Calculated properties

bare W(110), reaction MoCl5 → MoCl4* + Cl* at a full inhibitor layer of benzaldehyde (bound by benzaldehyde → C7H5O* + ½ H2; 2.0 per nm²), less one molecule per cell,, 1.48 nm² cell by r2SCAN+rVV10 -> Mo–Cl distance of the forming or breaking bond in the activated complex 3.01 Å, Mo–W distance of the forming or breaking bond in the activated complex 3.05 Å, Cl–W distance of the forming or breaking bond in the activated complex 2.43 Å
bare Mo(110), reaction MoCl5 → MoCl4* + Cl* at a full inhibitor layer of 3-hexyne (bound by hexyne → C6H9* + ½ H2; 3.3 per nm²), less one molecule per cell,, 1.54 nm² cell by r2SCAN+rVV10 (remark: an unconfirmed saddle) -> shorter reacting Mo-Cl distance at the transition state 2.63 Å, d<sub>long</sub>(Mo-Cl) of the reacting pairs at the TS 3.05 Å, saddle-point distance d<sub>TS</sub> between the reacting Mo atoms 2.70 Å